Ga3Al2PSb4 (R3m) by SevenNet-l3i5 (machine-learned potential) → V/N 27.8 Å^3/atom
Ir2CuPd (F222) by r2SCAN+SOC → density of states N(E) averaged over approximately E_F ± 0.4 eV 0.833 states/eV per atom
NbCo2Cu (Fm-3m) by r2SCAN meta-GGA → density of states N(E) averaged over approximately E_F ± 0.4 eV 0.494 states/eV per atom
NbRu2Al (Fm-3m), Pd_Ru, site fraction 1/16 by r2SCAN meta-GGA → ΔE_sub 1.22 eV